Relaxed structures from a DFT study of Be on Ga's site at the Sb core of the 90° Shockley partial in GaSb (F-43m)

They can include metastable forms and reference structures, such as a clean host or a free molecule. Learned potentials proposed many of the starting structures, and made any amorphous part.

The defect in the dipole's cell (BeGa287Sb288, charge -1), relaxed in r2SCAN:
576
Lattice="21.2393 -21.3152 0.0118 23.7565 21.3152 -0.032 0 0 17.3492" pbc="T T T"
Sb 22.116 -18.208 0.01
Ga 24.592 -17.31 0.01
Sb 24.487 -14.653 0.007
Sb 16.969 -14.642 0.007
Ga 19.477 -13.752 0.011
Ga 26.954 -13.718 0.001
Sb 11.881 -11.102 0.019
Sb 19.443 -11.089 0.008
Sb 26.921 -11.076 -0.001
Ga 21.952 -10.206 0.005
Sb 29.432 -7.56 -0.005
Sb 21.985 -7.546 0.007
Ga 24.493 -6.654 0.003
Ga 31.923 -6.69 0.016
Ga 9.303 -6.622 0.016
Ga 16.983 -6.646 0
Sb 9.211 -3.957 0.018
Sb 24.614 -3.994 0.003
Sb 31.982 -4.042 0.014
Ga 4.144 -3.104 0.016
Ga 19.657 -3.107 0.001
Ga 27.125 -3.094 -0.006
Sb 20.014 -0.459 0.002
Ga 1.222 0.447 0.032
Sb 22.858 3.104 -0.002
Sb 38.34 3.055 -0.008
Sb 15.517 3.235 -0.001
Ga 33.118 3.873 0.018
Ga 25.385 4.008 -0.003
Ga 40.829 4.012 -0.014
Ga 17.996 4.056 0.002
Sb 33.105 6.576 0.015
Sb 18.066 6.689 0.005
Sb 25.503 6.666 -0.002
Ga 28.028 7.543 0.001
Ga 35.626 7.515 -0.011
Ga 20.55 7.567 -0.003
Sb 13.124 10.184 -0.018
Sb 20.572 10.214 0.001
Sb 28.064 10.208 -0.002
Ga 15.607 11.051 0.026
Ga 23.06 11.11 -0.008
Ga 30.583 11.093 0.011
Sb 23.02 13.765 -0.011
Sb 30.555 13.764 -0.005
Ga 18.044 14.594 -0.02
Ga 25.512 14.656 -0.013
Sb 25.405 17.313 -0.021
Ga 20.388 18.187 -0.022
Sb 3.767 -0.448 0.098
Ga 8.598 0.429 0.077
Sb 15.579 13.686 0.068
Ga 34.473 -3.2 0.178
Ga 14.95 0.675 0.341
Sb 34.992 -0.607 0.537
Ga 12.66 0.662 1.338
Sb 37.587 -0.642 1.885
Sb 13.228 -3.86 2.002
Sb 11.878 3.154 2.022
Sb 30.627 -11.097 2.144
Ga 13.174 -6.55 2.094
Ga 15.859 -3.045 2.142
Sb 31.115 -0.497 2.117
Ga 26.285 0.459 2.094
Ga 42.49 0.467 2.125
Ga 7.029 4.054 2.12
Ga 14.288 4.148 2.133
Ga 9.416 7.591 2.095
Sb 21.644 17.292 2.144
Ga 24.113 18.195 2.144
Sb 18.38 -18.194 2.173
Ga 20.87 -17.296 2.18
Sb 20.749 -14.643 2.175
Sb 28.189 -14.622 2.152
Ga 15.652 -13.799 2.177
Ga 23.242 -13.757 2.172
Sb 15.65 -11.109 2.17
Sb 23.2 -11.101 2.17
Ga 33.126 -10.282 2.159
Ga 10.624 -10.166 2.191
Ga 18.174 -10.209 2.18
Ga 25.69 -10.203 2.171
Sb 33.114 -7.657 2.164
Sb 25.717 -7.551 2.17
Sb 10.635 -7.467 2.18
Sb 18.212 -7.535 2.186
Ga 20.741 -6.658 2.178
Ga 28.211 -6.671 2.161
Sb 5.454 -3.97 2.194
Sb 20.868 -3.994 2.184
Sb 28.308 -4.016 2.162
Ga 30.803 -3.152 2.181
Ga 37.99 -3.249 2.158
Ga 23.396 -3.093 2.169
Ga 7.962 -3.022 2.23
Sb 16.415 -0.43 2.244
Sb 23.733 -0.443 2.153
Ga 18.907 0.447 2.204
Ga 5.08 0.456 2.249
Sb 4.593 3.1 2.168
Sb 19.15 3.103 2.173
Sb 26.644 3.106 2.153
Ga 36.926 3.848 2.156
Ga 21.647 4.001 2.17
Ga 29.221 3.961 2.153
Sb 29.301 6.637 2.161
Sb 36.883 6.562 2.152
Sb 21.764 6.658 2.167
Sb 14.352 6.758 2.168
Ga 31.851 7.489 2.195
Ga 16.846 7.564 2.175
Ga 24.264 7.561 2.167
Sb 16.853 10.195 2.189
Sb 24.304 10.221 2.165
Sb 31.872 10.189 2.175
Ga 19.327 11.095 2.168
Ga 26.81 11.114 2.164
Sb 19.283 13.742 2.163
Sb 26.786 13.777 2.159
Ga 21.758 14.64 2.158
Ga 29.295 14.68 2.166
Sb 23.759 20.853 2.153
Ga 35.584 -6.793 2.271
Sb 34.287 2.995 2.282
Sb 35.548 -4.164 2.362
Sb 7.672 -0.358 2.414
Ga 33.593 0.402 2.543
Sb 12.669 -0.379 3.871
Ga 12.079 -2.974 4.226
Sb 41.211 -0.462 4.237
Ga 29.886 0.445 4.238
Ga 38.627 0.444 4.175
Ga 10.672 4.108 4.22
Sb 10.655 6.736 4.249
Sb 22.124 -18.204 4.347
Ga 24.6 -17.306 4.349
Sb 16.967 -14.655 4.34
Sb 24.479 -14.657 4.342
Ga 19.478 -13.764 4.342
Ga 26.957 -13.767 4.336
Sb 19.446 -11.102 4.341
Sb 26.907 -11.121 4.335
Ga 29.388 -10.251 4.319
Ga 14.393 -10.161 4.328
Ga 21.955 -10.216 4.339
Sb 21.99 -7.557 4.339
Sb 29.382 -7.619 4.33
Sb 14.411 -7.465 4.302
Ga 31.882 -6.844 4.333
Ga 24.493 -6.656 4.336
Sb 31.883 -4.229 4.329
Sb 24.613 -4 4.332
Ga 4.11 -3.118 4.349
Ga 19.623 -3.084 4.349
Ga 27.12 -3.106 4.327
Sb 3.75 -0.459 4.348
Sb 27.394 -0.452 4.304
Ga 1.239 0.456 4.322
Sb 15.437 3.101 4.277
Sb 22.873 3.106 4.335
Sb 38.312 3.092 4.313
Sb 8.205 3.227 4.323
Ga 17.924 3.985 4.335
Ga 25.402 4.005 4.325
Ga 40.835 3.998 4.303
Sb 18.035 6.64 4.342
Sb 25.519 6.67 4.328
Ga 20.524 7.535 4.333
Ga 35.631 7.502 4.332
Ga 13.127 7.603 4.335
Ga 28.045 7.557 4.326
Sb 13.117 10.225 4.34
Sb 20.558 10.188 4.331
Sb 28.09 10.232 4.327
Ga 23.045 11.094 4.333
Ga 30.615 11.137 4.334
Sb 23.007 13.75 4.327
Sb 30.621 13.828 4.327
Ga 18.047 14.606 4.343
Ga 25.498 14.641 4.324
Sb 25.381 17.297 4.315
Ga 20.4 18.203 4.309
Sb 11.882 -11.111 4.353
Ga 16.958 -6.607 4.353
Ga 9.388 -6.501 4.357
Sb 39.206 -4.063 4.351
Sb 17.048 -3.935 4.363
Sb 9.412 -3.789 4.359
Sb 19.994 -0.438 4.425
Ga 15.155 0.429 4.392
Ga 22.546 0.454 4.362
Sb 30.442 3.061 4.357
Sb 33.096 6.584 4.403
Ga 15.617 11.041 4.364
Sb 15.597 13.668 4.402
Ga 34.294 -3.283 4.54
Ga 33.069 3.884 4.459
Ga 8.788 0.66 4.689
Sb 33.814 -0.689 5.039
Ga 11.071 0.651 5.692
Sb 31.168 -0.667 6.259
Sb 37.664 -0.503 6.428
Ga 42.482 0.454 6.412
Sb 11.818 3.14 6.369
Ga 9.427 7.575 6.439
Sb 18.356 -18.206 6.51
Ga 20.853 -17.311 6.514
Sb 20.738 -14.653 6.516
Sb 28.187 -14.614 6.52
Ga 23.234 -13.769 6.514
Ga 15.702 -13.747 6.509
Sb 15.674 -11.074 6.494
Sb 23.19 -11.112 6.512
Sb 30.631 -11.103 6.486
Ga 10.625 -10.172 6.523
Ga 18.195 -10.198 6.507
Ga 25.68 -10.219 6.502
Ga 33.117 -10.248 6.521
Sb 25.699 -7.569 6.507
Sb 33.108 -7.623 6.531
Sb 10.634 -7.474 6.522
Sb 18.231 -7.535 6.503
Ga 20.755 -6.657 6.506
Ga 28.193 -6.707 6.501
Ga 13.169 -6.554 6.493
Sb 28.26 -4.064 6.504
Sb 5.426 -4.006 6.508
Sb 20.882 -3.999 6.502
Sb 13.217 -3.862 6.482
Ga 30.751 -3.267 6.48
Ga 37.959 -3.167 6.507
Ga 23.41 -3.099 6.504
Ga 7.921 -3.05 6.506
Sb 23.763 -0.451 6.518
Ga 26.275 0.476 6.499
Sb 4.593 3.113 6.508
Sb 19.128 3.093 6.508
Sb 26.625 3.12 6.506
Ga 14.304 4.006 6.462
Ga 21.64 3.989 6.499
Ga 29.179 4 6.499
Ga 37.04 3.981 6.525
Ga 7.04 4.066 6.519
Sb 14.329 6.655 6.483
Sb 21.758 6.651 6.502
Sb 29.286 6.665 6.507
Sb 36.949 6.652 6.502
Ga 16.815 7.53 6.51
Ga 24.263 7.546 6.497
Ga 31.826 7.535 6.542
Sb 16.839 10.172 6.532
Sb 24.3 10.207 6.498
Sb 31.862 10.219 6.515
Ga 19.323 11.063 6.501
Ga 26.807 11.094 6.497
Sb 19.293 13.709 6.496
Sb 26.774 13.757 6.491
Ga 21.758 14.645 6.494
Ga 29.28 14.649 6.49
Sb 21.649 17.303 6.483
Ga 24.121 18.206 6.484
Sb 23.793 20.868 6.459
Ga 35.596 -6.797 6.581
Ga 15.812 -3.005 6.555
Sb 7.331 -0.434 6.611
Ga 4.85 0.45 6.556
Ga 18.679 0.452 6.583
Sb 34.521 3.055 6.639
Sb 35.563 -4.169 6.651
Sb 16.074 -0.345 6.739
Ga 35.234 0.478 6.947
Sb 11.07 -0.411 8.202
Sb 14.445 -7.517 8.639
Ga 11.71 -3.004 8.552
Sb 27.57 -0.456 8.602
Sb 41.382 -0.467 8.622
Ga 30.165 0.444 8.557
Ga 38.898 0.434 8.552
Sb 30.482 3.089 8.641
Ga 10.685 4.087 8.557
Sb 10.647 6.714 8.607
Ga 13.131 7.558 8.648
Sb 22.115 -18.208 8.686
Ga 24.591 -17.311 8.685
Sb 24.487 -14.653 8.682
Sb 16.971 -14.64 8.685
Ga 19.481 -13.751 8.687
Ga 26.953 -13.719 8.676
Sb 11.882 -11.1 8.696
Sb 19.444 -11.088 8.684
Sb 26.92 -11.077 8.674
Ga 14.405 -10.196 8.668
Ga 21.953 -10.206 8.681
Ga 29.412 -10.207 8.654
Sb 29.429 -7.562 8.67
Sb 21.986 -7.545 8.682
Ga 24.494 -6.654 8.678
Ga 31.92 -6.695 8.693
Ga 9.303 -6.622 8.691
Ga 16.984 -6.646 8.675
Sb 39.202 -4.098 8.654
Sb 9.211 -3.957 8.692
Sb 17.107 -3.984 8.669
Sb 24.616 -3.993 8.678
Sb 31.97 -4.046 8.695
Ga 4.143 -3.104 8.691
Ga 19.658 -3.106 8.676
Ga 27.128 -3.095 8.671
Sb 20.016 -0.459 8.677
Ga 1.219 0.447 8.708
Ga 22.531 0.457 8.661
Sb 8.268 3.107 8.657
Sb 22.859 3.105 8.674
Sb 38.347 3.062 8.682
Sb 15.517 3.235 8.673
Ga 25.387 4.009 8.675
Ga 40.842 4.014 8.664
Ga 17.996 4.057 8.675
Sb 33.102 6.595 8.702
Sb 18.066 6.69 8.679
Sb 25.503 6.667 8.674
Ga 28.028 7.543 8.679
Ga 35.631 7.517 8.673
Ga 20.55 7.569 8.672
Sb 13.124 10.185 8.658
Sb 20.571 10.216 8.676
Sb 28.065 10.208 8.674
Ga 15.607 11.053 8.701
Ga 23.059 11.11 8.666
Ga 30.584 11.091 8.689
Sb 15.579 13.689 8.746
Sb 23.019 13.766 8.663
Sb 30.555 13.763 8.67
Ga 18.051 14.578 8.659
Ga 25.512 14.656 8.661
Sb 25.404 17.314 8.654
Ga 20.397 18.183 8.656
Sb 3.765 -0.448 8.773
Ga 8.598 0.429 8.751
Ga 33.087 3.898 8.76
Ga 34.473 -3.255 8.872
Ga 14.949 0.675 9.015
Sb 34.984 -0.676 9.386
Ga 12.659 0.662 10.013
Sb 37.625 -0.65 10.599
Sb 13.228 -3.86 10.676
Sb 11.878 3.154 10.696
Sb 28.189 -14.622 10.827
Ga 23.242 -13.757 10.848
Sb 15.65 -11.109 10.846
Sb 23.201 -11.101 10.845
Sb 30.627 -11.096 10.819
Ga 33.126 -10.281 10.835
Ga 25.69 -10.202 10.846
Sb 33.115 -7.655 10.842
Sb 25.718 -7.551 10.845
Ga 28.212 -6.67 10.838
Ga 13.174 -6.549 10.769
Sb 28.309 -4.015 10.84
Ga 37.999 -3.266 10.843
Ga 23.397 -3.092 10.844
Ga 15.859 -3.045 10.816
Sb 31.132 -0.498 10.814
Sb 23.738 -0.443 10.828
Ga 26.293 0.459 10.773
Ga 42.496 0.468 10.82
Sb 4.593 3.1 10.842
Sb 19.15 3.104 10.847
Sb 26.647 3.106 10.831
Ga 21.647 4.002 10.845
Ga 29.225 3.96 10.847
Ga 7.029 4.054 10.795
Ga 14.288 4.148 10.807
Sb 29.301 6.637 10.839
Sb 36.884 6.56 10.835
Sb 21.764 6.659 10.841
Sb 14.351 6.758 10.843
Ga 9.416 7.592 10.77
Ga 16.846 7.563 10.849
Ga 24.263 7.562 10.842
Sb 24.303 10.222 10.839
Ga 19.328 11.094 10.846
Ga 26.81 11.114 10.839
Sb 19.284 13.741 10.847
Sb 26.786 13.778 10.834
Ga 21.759 14.638 10.834
Ga 29.295 14.68 10.841
Sb 21.646 17.29 10.825
Ga 24.114 18.194 10.821
Sb 23.763 20.853 10.834
Sb 18.382 -18.194 10.855
Ga 20.871 -17.296 10.856
Sb 20.749 -14.643 10.852
Ga 15.653 -13.8 10.856
Ga 10.624 -10.166 10.869
Ga 18.174 -10.209 10.855
Sb 10.635 -7.467 10.854
Sb 18.212 -7.535 10.861
Ga 20.741 -6.657 10.853
Sb 5.453 -3.97 10.868
Sb 20.868 -3.994 10.859
Ga 30.804 -3.15 10.87
Ga 7.961 -3.022 10.904
Sb 16.414 -0.429 10.918
Ga 18.907 0.448 10.877
Ga 5.08 0.456 10.923
Ga 36.93 3.845 10.853
Ga 31.851 7.49 10.89
Sb 16.853 10.195 10.863
Sb 31.871 10.19 10.856
Ga 35.586 -6.799 10.956
Sb 34.292 2.994 10.985
Sb 35.553 -4.17 11.07
Sb 7.672 -0.358 11.088
Ga 33.584 0.413 11.364
Sb 12.669 -0.379 12.545
Ga 12.079 -2.974 12.9
Sb 41.206 -0.465 12.924
Ga 29.893 0.448 12.93
Ga 38.618 0.428 12.925
Ga 10.672 4.107 12.895
Sb 10.655 6.736 12.924
Sb 22.126 -18.204 13.023
Ga 24.601 -17.305 13.024
Sb 16.965 -14.657 13.018
Sb 24.481 -14.655 13.017
Ga 19.476 -13.765 13.018
Ga 26.959 -13.765 13.01
Sb 11.882 -11.113 13.029
Sb 19.446 -11.103 13.016
Sb 26.909 -11.119 13.01
Ga 14.392 -10.162 13.004
Ga 21.954 -10.216 13.014
Ga 29.391 -10.246 12.994
Sb 21.99 -7.557 13.014
Sb 29.388 -7.613 13.006
Sb 14.41 -7.466 12.977
Ga 31.888 -6.832 13.011
Ga 24.493 -6.656 13.011
Ga 16.957 -6.608 13.028
Ga 9.388 -6.5 13.032
Sb 31.898 -4.216 13.011
Sb 39.202 -4.056 13.047
Sb 24.614 -4 13.008
Sb 17.047 -3.935 13.037
Sb 9.412 -3.789 13.033
Ga 4.111 -3.118 13.024
Ga 19.622 -3.084 13.023
Ga 27.12 -3.105 13.005
Sb 3.753 -0.458 13.024
Sb 27.4 -0.453 12.983
Ga 1.244 0.457 13
Ga 22.545 0.455 13.035
Sb 15.437 3.101 12.951
Sb 22.872 3.106 13.009
Sb 30.464 3.061 13.039
Sb 38.31 3.082 13.007
Sb 8.205 3.227 12.997
Ga 17.923 3.985 13.009
Ga 25.401 4.004 13.001
Ga 40.827 3.997 12.983
Sb 18.035 6.639 13.016
Sb 25.519 6.67 13.003
Ga 20.524 7.535 13.009
Ga 35.626 7.499 13.015
Ga 13.127 7.602 13.01
Ga 28.045 7.557 13.004
Sb 13.118 10.224 13.015
Sb 20.558 10.187 13.008
Sb 28.09 10.232 13.002
Ga 15.619 11.037 13.04
Ga 23.045 11.094 13.008
Ga 30.614 11.14 13.012
Sb 23.008 13.75 13.004
Sb 30.621 13.83 13.002
Ga 18.046 14.612 13.025
Ga 25.498 14.641 12.999
Sb 25.382 17.297 12.992
Ga 20.398 18.202 12.989
Sb 19.993 -0.438 13.098
Ga 15.155 0.429 13.066
Sb 33.099 6.566 13.086
Sb 15.601 13.661 13.083
Ga 34.293 -3.229 13.237
Ga 33.114 3.861 13.206
Ga 8.788 0.66 13.363
Sb 33.891 -0.642 13.851
Ga 11.071 0.65 14.367
Sb 31.187 -0.662 14.943
Sb 11.819 3.14 15.044
Sb 37.5 -0.469 15.115
Ga 42.485 0.453 15.089
Ga 14.304 4.005 15.136
Ga 9.427 7.575 15.114
Sb 23.795 20.868 15.135
Sb 18.355 -18.206 15.186
Ga 20.851 -17.311 15.189
Sb 20.738 -14.653 15.191
Sb 28.187 -14.614 15.194
Ga 15.688 -13.757 15.184
Ga 23.233 -13.768 15.188
Sb 15.669 -11.082 15.168
Sb 23.19 -11.111 15.186
Sb 30.631 -11.104 15.16
Ga 10.624 -10.171 15.197
Ga 18.19 -10.202 15.182
Ga 25.68 -10.218 15.176
Ga 33.116 -10.248 15.195
Sb 25.7 -7.568 15.181
Sb 33.109 -7.625 15.205
Sb 10.634 -7.473 15.197
Sb 18.229 -7.537 15.177
Ga 20.753 -6.658 15.181
Ga 28.194 -6.704 15.176
Ga 13.169 -6.554 15.167
Sb 28.262 -4.061 15.18
Sb 5.427 -4.005 15.183
Sb 20.88 -4 15.176
Sb 13.217 -3.862 15.156
Ga 30.752 -3.258 15.158
Ga 23.408 -3.099 15.178
Ga 37.935 -3.108 15.18
Ga 7.922 -3.05 15.181
Ga 15.811 -3.005 15.23
Sb 23.758 -0.452 15.191
Ga 4.852 0.45 15.231
Ga 26.268 0.476 15.171
Sb 4.594 3.113 15.183
Sb 19.126 3.093 15.182
Sb 26.626 3.12 15.179
Ga 21.638 3.988 15.173
Ga 29.182 3.995 15.172
Ga 36.98 3.951 15.201
Ga 7.04 4.066 15.194
Sb 21.757 6.65 15.177
Sb 36.939 6.629 15.176
Sb 14.329 6.654 15.158
Sb 29.288 6.662 15.181
Ga 16.816 7.527 15.185
Ga 24.262 7.546 15.172
Ga 31.829 7.534 15.215
Sb 16.84 10.169 15.207
Sb 24.3 10.206 15.173
Sb 31.862 10.218 15.189
Ga 19.322 11.064 15.177
Ga 26.807 11.094 15.171
Sb 19.293 13.71 15.175
Sb 26.774 13.757 15.166
Ga 21.757 14.645 15.17
Ga 29.28 14.651 15.165
Sb 21.65 17.302 15.161
Ga 24.121 18.206 15.16
Ga 35.594 -6.796 15.256
Sb 35.563 -4.175 15.326
Sb 7.333 -0.434 15.286
Ga 18.678 0.451 15.257
Sb 34.535 2.87 15.319
Sb 16.074 -0.345 15.413
Be 35.226 0.446 15.593
Sb 11.071 -0.411 16.877
Ga 11.71 -3.004 17.226
Ga 30.149 0.444 17.208
Ga 38.865 0.42 17.181
Ga 10.686 4.087 17.232
Ga 14.403 -10.197 17.341
Ga 29.413 -10.204 17.328
Sb 14.445 -7.518 17.313
Sb 39.187 -4.081 17.314
Sb 17.106 -3.985 17.344
Sb 27.559 -0.455 17.275
Sb 41.359 -0.466 17.284
Ga 22.528 0.457 17.334
Sb 8.268 3.107 17.332
Sb 30.492 3.086 17.309
Sb 10.647 6.714 17.281
Ga 13.131 7.558 17.322
